Calculated properties

1. tetragonal Zr2N (I4_1/amd, no. 141), (001) surface plane, film thickness 9.5 Å: MS1 N(E) within ~0.2 eV of EF 0.465 states/eV per atom
2. trigonal CrMo2VN4 (P3m1, no. 156), (11-20) surface plane, film thickness 6.9 Å: r2SCAN meta-GGA N(E) within ~0.2 eV of EF 0.610 states/eV per atom
3. BaPtNiAl5 (Imm2), (100) surface, 8.2 Å film: WC N(E) within ~0.2 eV of EF 0.578 states/eV per atom
4. tetragonal Cu2Nb (I4/mmm, no. 139), (100) surface plane, film thickness 4.1 Å: r²SCAN+SOC N(E) within ~0.2 eV of EF 0.870 states/eV per atom
5. La4Sc, (110) film, about 8 Å thick ({100} on the underlying cubic axes), with Lu for the outermost La: HISS N(E) within ~0.2 eV of EF 1.504 states/eV per atom
6. cubic AlMo (Fd-3m, no. 227): HSEsol N(E) within ~0.2 eV of EF 0.188 states/eV per atom
7. rhombohedral TiHf2Te6 (R-3, no. 148), 2D sheet, N = 2 layers: r²SCAN+D3(BJ) (remark: doubtful: the k-mesh, or the interpolation on it, may be too coarse) N(E) within ~0.2 eV of EF 0.334 states/eV per atom
8. rhombohedral Fe6MgGe4 (R-3m, no. 166), (10-11) surface plane, film thickness 4.2 Å: DFT (PBEsol) N(E) within ~0.2 eV of EF 0.861 states/eV per atom, near-EF spin polarization -33.52 %, highest spin moment of any atom 2.114 μ_B
9. AlGa2Zr6, (10-10) surface slab, ~13 Å thick, indexed on the ordered crystal's axes: DFT (PBEsol) N(E) within ~0.2 eV of EF 1.437 states/eV per atom
10. tetragonal Cu8Si (I4/mmm, no. 139), (110) surface plane, film thickness 16.0 Å: r2SCAN meta-GGA N(E) within ~0.2 eV of EF 0.307 states/eV per atom
11. Zn3Pt, (100) surface slab, approx. thickness 8 Å, Pd instead of the outermost Pt: rev-vdW-DF2 (remark: doubtful) N(E) within ~0.2 eV of EF 0.267 states/eV per atom
12. orthorhombic Ni3PdB2 (Fmm2, no. 42), (110) surface plane, film thickness 7.5 Å: DFT (PBEsol) (remark: doubtful: the cells may differ in a second way, such as a distortion that only some of them made, so their differences needn't come from the stated change) N(E) within ~0.2 eV of EF 0.621 states/eV per atom
13. ZnMgSr, (001) surface slab, ~8 Å thick, indexed on the ordered crystal's axes: DFT (PBEsol) N(E) within ~0.2 eV of EF 0.768 states/eV per atom
14. Co2Fe2Ge, (0001) surface slab, ~12 Å thick, indexed on the ordered crystal's axes: PBEsol+SOC N(E) within ~0.2 eV of EF 0.625 states/eV per atom, highest spin moment of any atom 2.864 μ_B, maximum absolute local orbital moment 0.060 μ_B
15. CrB-type GaSc, (100) surface plane, film thickness 15.8 Å: r²SCAN+SOC N(E) within ~0.2 eV of EF 0.847 states/eV per atom
16. Mg2Pd3Sn2 (R3m): DFT (PBEsol) N(E) within ~0.2 eV of EF 0.380 states/eV per atom, GH 34.98 GPa, E_VRH 94.45 GPa, c11 163.9 GPa, c12 92.93 GPa, c13 65.59 GPa